First-principles data

orthorhombic Ga6Te5Se (Cmc21) by r2SCAN+rVV10 -> D_calc 5.35 g/cc, energy above the convex hull of competing phases 11 meV/atom, cohesive energy of the solid 3.23 eV per atom
rhombohedral Ba2ZnTeO6 (R-3m) by HSE06 -> computed smallest direct gap 4.03 eV
GeS2 (P42/nmc) by r2SCAN+rVV10 -> D_calc 3.42 g/cc, energy above the convex hull of competing phases 26 meV/atom, cohesive energy of the solid 3.78 eV per atom [experiment: GeS2 (orthorhombic, Fdd2): density 2.94 g/cm³ (287 K); GeS2 (phase not stated): cohesive energy 3.63 eV per atom (heats of formation)]
Ga8SbAs7 (R3m) by r2SCAN -> D_calc 5.31 g/cc, energy above the convex hull of competing phases 17 meV/atom, cohesive energy of the solid 3.23 eV per atom
Al2TeS4 (I4/m) by a fit to the RPA's screening (on r2SCAN's bands) -> range-separation parameter μ 1.20 Å⁻¹
monoclinic LiSr10Au3O15 (Cm) by HSE06 -> computed band gap with SOC 2.01 eV
rhombohedral ZnMnF6 (R-3) by HSE06 -> computed smallest direct gap 4.90 eV
rhombohedral InAlAs2 (R3m) by r2SCAN -> volume per atom 26 A^3/atom